polar orthorhombic (Pca21) HfO$_2$ with Sc on 6.25% of the cation sites and Nb on 6.25% of the cation sites, zero stress, one Hf$_{28}$Sc$_2$Nb$_2$O$_{64}$ special quasirandom structure (SQS) by HSE06 => mean static permittivity (at fixed strain) 21.9, static permittivity along the long axis a (at fixed strain) 19.2, static permittivity along b (at fixed strain) 23.9, static permittivity along the polar axis c (at fixed strain) 22.7
perovskite BaSnO3, (110) film at -2% biaxial strain, space group Cmmm, pseudocubic axes a ≤ b, single domain at 0 K and fixed strain by r2SCAN+rVV10 with PBEsol's Born charges and ε∞ (remark: not checked against measurements; functionals give different space groups) => mean static permittivity 17.1, static permittivity normal to the film 18.9, static permittivity along a 17.8, static permittivity along b 17.9, static permittivity along c 15.6